Calculated properties

formula & symmetry & system & functional & remark & result \\
\hline
InGaZnO$_{4}$ (amorphous, low density, 4.75 g/cm³) & - & In atom (bonded to 5 O; 2.63 Å from the defect) at an O vacancy (charge +2; the missing O was bonded to 1 In, 1 Ga and 2 Zn; nearest metals Zn at 1.9 Å, Ga at 2.2 Å, In at 2.6 Å, Zn at 2.7 Å and Zn at 3.0 Å) & LAK on r2SCAN geometries & such values missed their lab check, which had only other elements; a learned potential made the glass; includes a lasting rearrangement of the glass & quadrupole coupling C_Q of ¹¹⁵In 234 MHz \\
an Al vacancy near the interface of pseudomorphic Al0.5Ga0.5N on GaN(0001) & - & 4.1 Å into the Al0.5Ga0.5N from interface 1, the Ga face, (0001), of GaN against Al0.5Ga0.5N, at a site bonded to 4 N & r²SCAN & one site in one model; shallow levels aren't counted; the defect moves or rebonds away from this site & stable charge with the Fermi level at the VBM of GaN 3 e; stable charge with the Fermi level at the CBM of GaN -3 e \\
Co diffusion along the coincidence interface of Cu(111) with two sheets of graphene & - & supercell with 12:13 surface unit cells, rotation angle 16.1°, in-plane strains in graphene of -1.5% and -1.5% & RPBE+D4 & the same calculation in r2SCAN missed its lab check; an idealized interface & migration barrier of the pair of substitutional Co and a vacancy on Cu sites (along [-101]) 0.96 eV; migration barrier of the pair of substitutional Co and a vacancy on Cu sites (along [1-21]) 0.96 eV \\
Ga$_{2}$O$_{3}$ in the amorphous state & - & O atom (bonded to 3 Ga; to 4 Ga without the defect; 1.72 Å from the defect) at an O vacancy holding one H (charge +1; as H on metal; the missing O was bonded to 3 Ga; nearest metals Ga at 1.8 Å, Ga at 2.1 Å, Ga at 2.4 Å, Ga at 3.2 Å and Ga at 3.5 Å) & LAK on r2SCAN geometries & such values missed their lab check; a learned potential made the glass & quadrupole coupling C_Q of ¹⁷O 5.30 MHz \\
H$_{3}$O⁺-mediated Zr–O bond hydrolysis in Zr(OH)F$_{2}$–OZr(OH)$_{3}$ (ZrO$_{2}$ cluster model) in aqueous solution & - & 1 M etchant, +3 explicit H2O, hydrolytic cleavage & LC-ωPBE-D3(BJ)/SMD//B3LYP-D4 & this method missed its lab check; includes the metal's uptake of water; the metal may hold too few waters; forms with a further bridge, which can be much lower, were left out & Gibbs energy of the reactant complex relative to the separated reactants (25 °C) -113.3 kJ/mol; Gibbs energy of the transition state relative to the separated reactants (Zr-O breaks, 25 °C) -59.4 kJ/mol; Gibbs energy of the product complex relative to the separated reactants (25 °C) -84.8 kJ/mol \\
Cd-doped wurtzite ZnS with Cd on 41.7% of cation sites & - & fully relaxed, single Zn$_{28}$Cd$_{20}$S$_{48}$ SQS & HSE & not checked against measurements & static permittivity perpendicular to c (at fixed strain) 8.43; static permittivity along c (at fixed strain) 8.96; optical permittivity perpendicular to c 5.10; optical permittivity along c 5.20 \\
shorted Hf$_{0.5}$Zr$_{0.5}$O$_{2}$-based FeCAP (Pca21 phase, (111) orientation) with Rh(111) electrodes & - & 6 cation planes thick, ordered alloy, fcc Rh strained to fit the film, abrupt single-domain model, polarization counted from cubic fluorite, with 1/2 O added and 1/2 H added for each outermost cation at its top interface, polarized away from the top interface & r2SCAN+rVV10 & the same calculation in HSE06 missed its lab check & electron barrier (interface that the polarization points away from) 2.28 eV; electron barrier (interface that the polarization points toward) 2.22 eV; hole barrier (interface that the polarization points away from) 2.33 eV; hole barrier (interface that the polarization points toward) 2.39 eV \\
(MeCp)Ir(CHD)/H$_{2}$ thermal ALD process for Ir on Ir(100) & - & doses: 10 Pa for 2 s then 100 Pa for 10 s, with 5 s purges, chd: 1,3-cyclohexadiene & a mean-field microkinetic model on optB88-vdW//rev-vdW-DF2 (worse than guessing on published processes) & this model missed its lab check; the precursor already loosens a ligand as it lands; the model has no sink for the precursor's carbon, so any that stays limits growth; no growth of Ir, with solid C favoured; that may be false, as this functional puts deposition too far uphill & net Ir growth per cycle (200 °C) 0.015 atoms/nm² \\
ordered Hf$_{0.5}$Zr$_{0.5}$O$_{2}$ & Pc & titanium atom occupying a hafnium lattice site, total magnetization (μB): 1 for q = +1, 0 for q = 0 & r²SCAN & the same atoms are lower as another defect; one charge would lose its carrier to a band; such barriers missed their lab check, and real ones can be far lower & classical capture barrier from the configuration-coordinate curves (electron capture at charge +1) 1.99 eV \\
the reaction Ru(CH3)Cp(CO)2* + H* → Ru(CH3)(CO)2* + CpH* on Ru(0001) precovered with 10.1 H per nm² & - & 1.59 nm² cell & harmonic transition-state theory on RPBE//rev-vdW-DF2 & the layer rearranges into a higher form than its reference, and a lower one may exist; the search may have missed a lower arrangement of the layer; the path may rise further; only an estimate, as no saddle converged; may be too fast, as any rise to the separated fragments isn't counted & log10 of the forward rate constant in s⁻¹ (200 °C, per site at unit coverages) -13.4; log10 of the forward rate constant in s⁻¹ (300 °C, per site at unit coverages) -8.5; log10 of the forward rate constant in s⁻¹ (400 °C, per site at unit coverages) -5.0 \\
gaseous NiClF & - & - & ωB97X-D3(BJ) & - & dipole moment 0.58 D \\
zinc-blende SZn & F$\bar{4}$3m & silicon atom occupying a sulfur lattice site & DD-RSH-CAM & - & transition level above valence band (0/-1) 2.36 eV; transition level below conduction band (0/-1) 1.74 eV; transition level above valence band (-1/-2) 3.15 eV; transition level below conduction band (-1/-2) 0.94 eV \\
antiferrodistortive O$_{3}$SrTi & - & chromium atom occupying a titanium lattice site, charge 0, spin 1, about C1 symmetry, nucleus: O with 1 Cr at 1.81 Å, 1 Ti at 2.12 Å and 2 Sr at 2.63 to 2.67 Å, 1.81 Å from the atom with the most spin & PBEsol on HSE06 geometries & some of the distortion may be the host's own; the sign means little, as η is near 1 & quadrupole coupling eQVzz/h of ¹⁷O 2.78 MHz \\
bixbyite In2O3 & Ia-3 & Mo on In's site next to interstitial O, charge +1, C1 symmetry & HSE06 at r2SCAN's lattice & - & bond length O-Mo (at the defect) 1.765 Å \\
amorphous In-Ga-Zn oxide (In:Ga:Zn = 2:1:2) & - & H atom (neighbours Ga at 1.52 Å (which has 3 O), In at 2.15 Å (5 O); nearest O at 2.23 and 2.49 Å) at an O vacancy with one H 3.5 Å away (charge -1; as H on metal; the missing O was bonded to 1 In, 1 Ga and 1 Zn; the metals nearest to the vacant site are Zn at 1.7 Å, In at 1.9 Å, In at 2.4 Å, Zn at 3.3 Å and In at 3.4 Å) & HSE06 on r2SCAN geometries & such values missed their lab check, which had only other elements; a learned potential made the glass; it may ionize in a larger cell; metals trap two of the electrons, and in HSE06 such forms are almost never as stable as charge +1 & quadrupole coupling C_Q of ²H 0.102 MHz; field-gradient asymmetry η 0.13 \\
4H-CSi & - & iridium at an interstitial site, 4H polytype, charge +2, spin 1/2, about Cs symmetry, nucleus: C with 4 Si at 1.87 to 1.98 Å and 1 Ir at 2.36 Å, 2.36 Å from the atom with the most spin & HSE & this charge is never the stable one; sensitive to the k-mesh & principal ¹³C hyperfine value (smallest in size) 40.1 MHz; principal ¹³C hyperfine value (middle in size) 41.1 MHz; principal ¹³C hyperfine value (largest in size) 72.0 MHz; core-polarization part of the isotropic ¹³C hyperfine coupling -10.3 MHz \\
CH$_{3}$CH(CH$_{3}$)OH on the (111) surface of rhodium precovered with 9.9 fluorine atoms per nm² & - & slab cell with a surface area of 1.01 nm² & rev-vdW-DF2 & - & net Bader charge on the adsorbate 0.35 e; work function change on adsorption -1.30 eV; highest harmonic wavenumber of the adsorbate 3079 cm-1 \\
WO$_{3}$ in the amorphous state & - & reaction W-O + HBr → W-Br + H-O of one molecule with one W-O bond, at the saddle point for breaking a typical 1.91 Å bond between the W under attack (5 O neighbors) and the leaving O (2 W neighbors, bond angle 108°) & r2SCAN+rVV10 & a learned potential made the glass; its cells are open ones, with large voids; the attacked bond doesn't fully break & Bader charge of the attacked W 2.96 e; Bader charge of the leaving O -1.11 e; Bader charge of the molecule's Br -0.40 e; Bader charge of the transferred H 0.40 e \\
bare Ti(0001) substrate & - & ordered monolayer of the amine C6H7N (R-NH2 → RNH2*, R = phenyl), molecules packed at 3.37 per nm², 1 to a cell & r2SCAN+rVV10 on rev-vdW-DF2 geometries & not checked against measurements; r2SCAN+rVV10's magnetism here may be an artefact; a ring has leant over, and binds through its carbons; without spin, though the layer may be magnetic & reaction energy per molecule (from the uncoated surface and the gas, negative if favourable) -3.71 eV \\
a-InZnO (In:Zn = 2:1) & - & H atom (neighbours In at 1.91 Å (which has 5 O), In at 2.02 Å (5 O); nearest O at 2.71 and 2.74 Å) at interstitial H (charge -1; as H on metal; nearest metals In at 1.9 Å, In at 2.0 Å, Zn at 2.9 Å, In at 3.1 Å and In at 3.1 Å) & LAK on r2SCAN geometries & such values missed their lab check, which had only other elements; a learned potential made the glass; usually not the lowest form at this charge & quadrupole coupling C_Q of ²H 0.056 MHz; field-gradient asymmetry η 0.10 \\
rutile O$_{2}$Sn & - & osmium atom occupying a tin lattice site, N↑ − N↓ equivalent to 2 μB at q = +2 and 3 μB at q = +1, higher-lying local minimum at q = +2 & HISS & such values missed their lab check & relaxation energy (charge +2, from the geometry of charge +1) 0.92 eV; Huang Rhys factor (charge +2, from the geometry of charge +1) 18; effective phonon energy (charge +2, along the +2/+1 configuration coordinate) 44 meV; relaxation energy (charge +1, from the geometry of charge +2) 1.01 eV; Huang Rhys factor (charge +1, from the geometry of charge +2) 20; effective phonon energy (charge +1, along the +2/+1 configuration coordinate) 45 meV \\
gaseous AlH2(nBu) & - & name: butyldihydridoaluminium & binary-encounter-Bethe (BEB) theory on Hartree-Fock orbitals with an ωB97M-V threshold & this method missed its lab check & peak total electron-impact ionization cross section 14.5 Å² \\
H-saturated Si(100)-2×1 (two H per dimer, one on each Si) & - & loss peak (mostly the Si-H stretch of SiH bonded to three Si) in the infrared difference spectrum (after less before, reacting groups only, field normal to the surface, 20 cm-1 line width) of the step Si-H* + SiPh(OMe)3 → Si-SiPh(OMe)2* + MeOH, 1.2 nm² per periodic cell & r2SCAN+rVV10 & not checked against measurements; the product may have lower forms & infrared intensity lost (per cell, as that of one line of the same height) 18 km/mol \\
reactant complex of the gas-phase protolysis TiCpCl3 + HCOOH → Ti(HCOO)Cl3 + CpH & - & singlet spin state & PBE0-D3(BJ)//ωB97X-D3(BJ) & not checked against measurements & enthalpy at 298 K relative to the separated reactants -29.5 kJ/mol \\
HfO$_{4}$Si & I4$_{1}$/amd & complex of a titanium atom occupying a hafnium lattice site and the oxygen vacancy, minimum-energy configuration at every charge state & DD-r2SCAN & the supercell may bias an open shell's anisotropy; not checked against measurements & slope of the formation energy with tensile biaxial strain in the (001) plane (charge +1, Fermi level at the valence band top) 11 meV/%; slope of the formation energy with tensile strain under uniaxial stress along [100] (charge +1, Fermi level at the valence band top, minimum over orientations) -88 meV/%; slope of the formation energy with tensile strain under uniaxial stress along [100] (charge +1, Fermi level at the valence band top, maximum over orientations) 98 meV/% \\
monoclinic HfO$_{2}$($\bar{1}$11) with hydroxyl coverages of 2.3 OH/nm² (terminal) and 2.3 OH/nm² (bridging) & - & reaction O-H* + V(NMe2)4 → O-V(NMe2)3* + HNMe2 (first ligand exchange), in-plane supercell area 1.31 nm² & ωB97M-V//r2SCAN+rVV10 & r2SCAN+rVV10 missed its lab check on barriers; a lower path may exist & activation barrier (from the adsorbed state) 0.38 eV; transition-state energy (relative to the separated reactants) -1.11 eV; reverse barrier (from the adsorbed products) 1.11 eV \\
additional B atom in a-Ti$_{35}$Si$_{22}$N$_{43}$ & - & in one cell, at the highest saddle of the easiest endless path, with nearby atoms Si 1.89, Si 2.00, Ti 2.08, Si 2.12 Å away, without zero-point energy & RPBE on rescaled r2SCAN geometries & not checked against measurements; for H in metallic glasses such barriers are mostly above the measured ones; a learned potential made the glass & activation energy of permeation (per atom, from α-rhombohedral B) 2.21 eV; activation energy of diffusion 2.08 eV \\
gaseous Cu(acac)(OH2) & - & name: (acetylacetonato)(aqua)copper & G0W0@ωB97X-D3(BJ)//ωB97X-D3(BJ) & not checked against measurements & binding energy of occupied level 1 (counted from the highest, with levels of like energy grouped) 7.4 eV; binding energy of occupied level 2 (counted from the highest, with levels of like energy grouped) 8.1 eV; binding energy of occupied level 3 (counted from the highest, with levels of like energy grouped) 8.8 eV; binding energy of occupied level 4 (counted from the highest, with levels of like energy grouped) 9.1 eV; binding energy of occupied level 5 (counted from the highest, with levels of like energy grouped) 10.1 eV; binding energy of occupied level 6 (counted from the highest, with levels of like energy grouped) 10.6 eV \\
rhombohedral BaO$_{3}$Ti & R3m & potassium atom occupying a barium lattice site & r2SCAN with HSE06 band edges & a further charge may be stable; this method missed its lab check & highest stable charge 1 e; lowest stable charge -1 e \\
the reaction Al(C2H5)2* + RuF5* → Al(C2H5)2F* + RuF4* on Al/Ru-terminated RuAl(110) & - & - & r2SCAN+rVV10//rev-vdW-DF2 & the same calculation in rev-vdW-DF2 missed its lab check; a lower minimum lies just before the saddle; no saddle was found on the path; the slab's lower magnetic state isn't used; further bonds break past the saddle; the top lies below the separated reactants or products & energy of the proposed path's top above the separately adsorbed reactants -0.37 eV \\
clean InAs(110) & - & reaction Zn(CH3)2(g) → ZnCH3* + CH3* (dissociative adsorption; ZnCH3 goes to the As atom and CH3 to the In atom) at two bonded surface atoms (bare In and bare As), 1.57 nm² cell & transition-state theory on r2SCAN+rVV10 & this method missed its lab check on barriers & log10 of the rate of crossing the barrier in s⁻¹ (from the gas at 1 Torr, per free site, 400 °C) 4.3; log10 of the rate of crossing the barrier in s⁻¹ (from the gas at 1 Torr, per free site, 550 °C) 3.9; log10 of the rate of crossing the barrier in s⁻¹ (from the gas at 1 Torr, per free site, 700 °C) 3.7; log10 of the rate constant of crossing the barrier in s⁻¹ (from the adsorbed state, 400 °C) 9.4; log10 of the rate constant of crossing the barrier in s⁻¹ (from the adsorbed state, 550 °C) 10.0; log10 of the rate constant of crossing the barrier in s⁻¹ (from the adsorbed state, 700 °C) 10.4 \\
amorphous mixed oxide of indium, gallium and zinc in the atomic proportions 1:4:1 & - & Ga atom (bonded to 5 O; 2.72 Å from the defect) at interstitial H (charge +1; as a hydroxyl; nearest metals Ga at 2.2 Å, Zn at 2.4 Å, Ga at 2.7 Å, In at 2.8 Å and In at 2.9 Å) & r²SCAN & such values missed their lab check; a learned potential made the glass & quadrupole coupling C_Q of ⁷¹Ga 15.9 MHz; field-gradient asymmetry η 0.82 \\